* dissociative (e,2e) reaction of gas-phase SiH3(CF3) leading to neutral SiH2(CF3) and the H⁺ ion: ωB97M-V//ωB97X-D3(BJ) (remark: not checked against measurements) thermodynamic energy threshold E_thr at 0 K 17.43 eV
* the gas-phase dissociative electron attachment e⁻ + Al(C5Me5)Me → AlMe + C5Me5⁻: r²SCAN-D4//ωB97X-D3(BJ) (remark: not checked against measurements) thermodynamic energy threshold E_thr at 0 K 0.87 eV
* the gas-phase dissociative electron attachment e⁻ + SiF2(OEt) → SiF2 + OEt⁻: ωB97M-V//ωB97X-D3(BJ) (remark: not checked against measurements) thermodynamic energy threshold E_thr at 0 K 1.06 eV
* gas-phase electron-impact dissociative ionization e + PH2(SH) → PH(SH)⁺ + H + 2e: r²SCAN-D4//ωB97X-D3(BJ) (remark: not checked against measurements) thermodynamic energy threshold E_thr at 0 K 11.32 eV
* the gas-phase dissociative electron attachment e⁻ + AlEt3 → AlEt2 + C2H5⁻: r²SCAN-D4//ωB97X-D3(BJ) (remark: not checked against measurements) thermodynamic energy threshold E_thr at 0 K 3.40 eV
* gas-phase dissociative ionization e⁻ + Pt(CO)2(NCMe) → Pt(CO)2 + MeCN⁺ + 2 e⁻, NCMe: acetonitrile: PBE0-D3(BJ)//ωB97X-D3(BJ) (remark: not checked against measurements) thermodynamic energy threshold E_thr at 0 K 12.23 eV
* gas-phase dissociative electron attachment e⁻ + Mg(OH)(OEt) → Mg(OH) + OEt⁻: B2GP-PLYP-D3(BJ)//ωB97X-D3(BJ) (remark: not checked against measurements) thermodynamic energy threshold E_thr at 0 K 2.43 eV
* gas-phase dissociative electron attachment e⁻ + InH2(OEt) → InH(OEt)⁻ + H: PBE0-D3(BJ)//ωB97X-D3(BJ) (remark: not checked against measurements) thermodynamic energy threshold E_thr at 0 K 1.02 eV